Computed values

RhH(PF$_3$)(a) → RhH(a) + PF$_3$(a) on the rhodium (111) surface
functional: harmonic transition-state theory on optB88-vdW//rev-vdW-DF2
remark: the same calculation in rev-vdW-DF2 missed its lab check on barriers; a ligand is bound by another atom than usual
log₁₀ of the forward rate constant k$_f$ (s⁻¹) at 200 °C: 11.4
log₁₀ of the forward rate constant k$_f$ (s⁻¹) at 300 °C: 11.7
log₁₀ of the forward rate constant k$_f$ (s⁻¹) at 400 °C: 11.9